{"formula": "Al(N(CH3)2)(Me-amd)(ads) → Al(N(CH3)2)(ads) + Me-amd(ads) on NiAl(110) (Al/Ni termination)", "case": "Me-amd: N,N'-dimethylacetamidinate", "xc": "optB88-vdW//rev-vdW-DF2", "remark": "the same calculation in rev-vdW-DF2 missed its lab check; the saddle has no imaginary mode on a rigid slab; DFT didn't follow the whole path", "E_a from the adsorbed reactant [eV]": 1.06}
{"formula": "loss of one H atom from adsorbed HCO to the Ru(10-15) surface, leaving CO* and H*", "xc": "RPBE//rev-vdW-DF2", "E_a from the adsorbed reactant [eV]": 0.05}
{"formula": "reaction AlH3(N(CH3)3)* → AlH3* + N(CH3)3* on Mo(110) precovered with 10.7 F per nm²", "case": "slab area 1.12 × 10⁻¹⁴ cm² per cell", "xc": "RPBE//rev-vdW-DF2", "remark": "the layer rearranges into a higher form than its reference, and a lower one may exist; an adsorbed state may be short-lived; it may split as it lands; the layer has a lower arrangement that the search missed; the barrier may be too high, as the path starts above the reactants' lowest state; only an estimate, as no saddle converged", "E_a from the adsorbed reactant [eV]": 1.81}
{"formula": "Ti(NH2)Cl2(ads) → TiCl2(ads) + NH2(ads) on mixed-terminated (N/Ti) TiN(100)", "xc": "rev-vdW-DF2", "remark": "this method missed its lab check", "E_a from the adsorbed reactant [eV]": 1.34}
{"formula": "SiI3N(C(CH3)(NCH(CH3)2))(CH(CH3)2)* → iPr-amd* + SiI3* on the Si-terminated CoSi2(111) surface", "case": "iPr-amd: N,N'-diisopropylacetamidinate", "xc": "r2SCAN+rVV10//rev-vdW-DF2", "remark": "the same calculation in rev-vdW-DF2 missed its lab check; a lower, chelated state may have been missed", "E_a from the adsorbed reactant [eV]": 2.26}
{"formula": "MoOBr(ad) → MoO(ad) + Br(ad) on β-Mo2N(001) (Mo/N-terminated)", "xc": "rev-vdW-DF2", "remark": "this method missed its lab check; the saddle has no imaginary mode on a rigid slab", "E_a from the adsorbed reactant [eV]": 0.74}
{"formula": "elementary step CH2CCH* → CHCCH* + H* on Si-terminated MoSi2(10-11) (hexagonal phase)", "xc": "r2SCAN+rVV10//rev-vdW-DF2", "remark": "the same calculation in rev-vdW-DF2 missed its lab check", "E_a from the adsorbed reactant [eV]": 0.65}
{"formula": "CH3C(O)O(a) → CH2C(O)O(a) + H(a) on the Ir(111) surface with a preadsorbed oxygen density of 9.7 atoms/nm²", "case": "slab area 1.03 × 10⁻¹⁴ cm² per cell", "xc": "r2SCAN+rVV10//rev-vdW-DF2", "remark": "the same calculation in rev-vdW-DF2 missed its lab check on clean surfaces' barriers; the layer rearranges into a higher form than its reference, and a lower one may exist; the barrier may be too high, as the path starts above the reactants' lowest state; the search may have missed a lower arrangement of the layer", "E_a from the adsorbed reactant [eV]": 2.04, "activation barrier for the back reaction starting from separately adsorbed products [eV]": 0.93}
{"formula": "reaction Rh(cod)* → Rh(cyclo[CH2CH2CHCHCH2CHCHCH])* + H* on Rh(111) precovered with 4.0 N per nm²", "case": "1.01 nm² cell, cod: 1,5-cyclooctadiene", "xc": "RPBE//rev-vdW-DF2", "remark": "the barrier may be too low, as DFT didn't follow the whole path", "E_a from the adsorbed reactant [eV]": 1.32, "activation barrier for the back reaction starting from separately adsorbed products [eV]": 0.58, "TS energy shift, covered minus clean surface, gas-referenced [eV]": -0.36}
{"formula": "Ti(CH2)* → Ti* + CH2* on the Al-terminated (110) surface of Al3Ti", "xc": "r2SCAN+rVV10//rev-vdW-DF2", "remark": "the same calculation in rev-vdW-DF2 missed its lab check; the program warned about an electronic state", "E_a from the adsorbed reactant [eV]": 0.72}
{"formula": "the reaction Co(cyclo[C(CHCH3)CHCHCHCH])* → Co* + cyclo[C(CHCH3)CHCHCHCH]* on Al/Co-terminated CoAl(110)", "xc": "rev-vdW-DF2", "remark": "this method missed its lab check; the program warned about an electronic state; the barrier may be far too high, as the path may not begin at the reactant's lowest pose", "E_a from the adsorbed reactant [eV]": 0.93}
{"formula": "decomposition of surface-bound Ru(C2H5)Cl3 to surface-bound RuCl3 and C2H5 on aluminum-terminated RuAl(100)", "xc": "r2SCAN+rVV10//rev-vdW-DF2", "remark": "the same calculation in rev-vdW-DF2 missed its lab check", "E_a from the adsorbed reactant [eV]": 1.76}
{"formula": "decomposition of surface-bound CO to atomic C and O on the silicon-terminated (110) facet of Mo3Si", "xc": "r2SCAN+rVV10//rev-vdW-DF2", "remark": "the same calculation in rev-vdW-DF2 missed its lab check; a much lower path may exist", "E_a from the adsorbed reactant [eV]": 2.09, "energy of the activated complex relative to the reactant in the gas phase [eV]": 0.37}
{"formula": "the reaction Sc(Me-amd)(Cp)* → Sc(Me-amd)* + (Cp)* on Al/Sc-terminated Al3Sc(111)", "case": "Me-amd: N,N'-dimethylacetamidinate", "xc": "r2SCAN+rVV10//rev-vdW-DF2", "remark": "the same calculation in rev-vdW-DF2 missed its lab check; DFT didn't follow the whole path", "E_a from the adsorbed reactant [eV]": 1.55}
{"formula": "reaction Al(CH3CH(CH2)CH3)2(CH3O)* → Al(CH3CH(CH2)CH3)(CH3O)* + CH3CH(CH2)CH3* on Al-terminated Al3Ta(110)", "xc": "r2SCAN+rVV10//rev-vdW-DF2", "remark": "the same calculation in rev-vdW-DF2 missed its lab check; a bond is so stretched that an adsorbate may be little more than its pieces; the path may not begin at the reactant's pose; the top lies below the separated reactants or products", "E_a from the adsorbed reactant [eV]": 0.13}
{"formula": "the reaction Ti(cyclo[CCHCHCHCH])Cl3* → TiCl3* + cyclo[CCHCHCHCH]* on Si-terminated TiSi(210) (axes b < c < a)", "xc": "optB88-vdW//rev-vdW-DF2", "remark": "the same calculation in rev-vdW-DF2 missed its lab check; a bond is so stretched that an adsorbate may be little more than its pieces", "E_a from the adsorbed reactant [eV]": 0.15}